1. cubic potassium hexabromoiridate, V_Ir (q = 0), 36-atom simulation cell: r²SCAN mean outward relaxation of the nearest neighbours around the defect 0.153 angstrom, maximum host-atom displacement 0.470 angstrom
2. Ba₂PtZn₃Ga₄ (space group P4̄m2), Ag_Pt, 1 out of 4: HSE06 near-Fermi-level density of states (DOS, window half-width ≈ 0.4 eV) 0.424 states/eV per atom